Crystal  Symmetry  Theory  R at λ = 450 nm [%]  R at λ = 550 nm [%]  R at λ = 633 nm [%]  R at λ = 650 nm [%]
Cu2Au8Sn  Cmmm  r2SCAN  56  62  69  70
RhIr2Zn8  Immm  r2SCAN  53  54  58  59
orthorhombic IrZn2BiO8  Cmmm  r2SCAN  34  35  33  33
orthorhombic TiZrTe  Pnma  r2SCAN  53  54  54  54
Ca2PtZn  Amm2  r2SCAN  48  51  49  50
tetragonal AlSrGeF  P4/nmm  r2SCAN  44  35  32  32
monoclinic Cu3SiSe2S2  C2  r2SCAN  24  17  13  12
AcPd3Au2  P6/mmm  r2SCAN  53  56  57  57